| Crystal | System | Method | Remark | Result |
|---|---|---|---|---|
| O vacancy with 2 N in place of 2 O beside it near the interface of amorphous Al2O3 on amorphous InGaZnO4 | 0.6 Å from interface 1 on the amorphous Al2O3 side | TASK | one site in one model; a metastable level in HSE06; involves a charge at which two N have bonded as N2 or its anion; a nearby site is lower; a lower state of another sort isn't counted; the defect moves or rebonds away from this site; includes a wider rearrangement of the stack; an unsure charge correction; the same calculation in HSE06 missed its lab check | E_t − E_v (+5/+4), a-InGaZnO4 1.89 eV |
| RhCl(PF3)2 adsorbed on the Rh(211) surface precovered with 7.3 × 10^14 CO/cm² | lateral cell area: 1.78 nm² | rev-vdW-DF2 | it may split as it lands | q_ads (Bader) -0.16 e; adsorption-induced work function shift Δφ -0.13 eV; maximum harmonic vibrational wavenumber of the adsorbate 867 cm-1 |
| clean amorphous InGaZnO4 after replacing O with 2 Cl at 0.9 nm⁻² | recoil ejection of ZnCl from the surface, ZnCl (bridging ligands included) kicked normal to and out of the surface, 2 Zn-O, 1 Zn-Cl and 1 Cl-Zn bonds to the surface, Zn lying 1.37 Å below the top atom, 1.16 nm² lateral cell, 0 K | r²SCAN molecular dynamics | not checked against measurements; a learned potential made the glass | estimated outward kinetic energy of the ejected ZnCl after a recoil of 12.04 eV 1.01 eV |
| W(CH3) adsorbed on Si-terminated tetragonal WSi2(112) precovered with 14.5 Si per nm² | 1.24 nm² cell | rev-vdW-DF2 | the surface itself rearranges; the search may have missed a lower arrangement of the layer | d_min(W–Si), adsorbate W to surface Si 2.44 Å; shortest W_ads–W_surf distance 3.36 Å; W–C bond length in the adsorbate 2.16 Å; d_max(C-H) within the adsorbate 1.11 Å |
| lanthanum on the silicon site near the SiO2/Si3N4 interface | 1.8 Å from interface 2 in a-SiO2, coordinated by 1 N and 3 O | HSE06 | one site in one model | total spin magnetic moment (q = -1) 0.00 Bohr magnetons; La–O bond length, the shortest bond of the La atom, in charge state -1 2.214 Å; intrinsic atomic orbital (IAO) partial charge of La in charge state -1 1.15 e |
| Si DB (three Si back bonds) with the DB atom replaced by B near the HfSiO4/Si(001) interface | at a depth of 0.6 Å in Si, measured from interface 2 between its lower (001) face and HfSiO4 | r2SCAN | one site in one model; the same calculation in HSE06 missed its lab check | E_t − E_v (0/-1), Si 0.72 eV |
| the gas-phase ligand exchange Ti(CH3)Cl3 + Al(C2H5)3 → Ti(C2H5)Cl3 + Al(C2H5)2(CH3) | - | ωB97X-D3(BJ) | - | entropy of the singlet transition state for step 2 of 2 relative to the separated reactants at 298 K and 1 bar -198.5 J/(mol K); zero-point energy contribution to the transition-state enthalpy relative to the separated reactants (singlet pathway, step 2 of 2) 7.7 kJ/mol |
| B adlayer on the Ir(100) surface | lateral cell area: 1.19 nm² | rev-vdW-DF2 | the surface itself rearranges; lies above a mixture of thinner and denser layers in rev-vdW-DF2 | work function at a coverage of 13.4 per nm² 5.22 eV; mean Bader charge per adsorbate at 13.4 per nm² 0.35 e |